DFT results

Ti(CH₃CH(CH₂)CH₃)I3* → Ti(CH₃C(CH₂)CH₃)I3* + H* on the Al-terminated Al₃Ti(110) surface by rev-vdW-DF2 (remark: this method missed its lab check; further bonds break past the saddle) => Ea from the adsorbed reactant 1.17 eV